Calculated properties

## dried a-SiO2 with strained, exposed Si atoms and 1.4 free OH groups per nm², C atom (bonded to 2 H, C and N; one of 3 alike) of intact adsorbed NEt3, 0.69 nm⁻² coverage
PBEsol ΔSCF on r2SCAN+rVV10 geometries results
remark: its lab check passed, but had no case like this; one small patch, and a learned potential made the glass; the surface is metastable, as it has a lower form
C 1s core-electron binding energy (CEBE) from the adsorbate-free substrate's vacuum level on a scale anchored to one measured line: 292.05 eV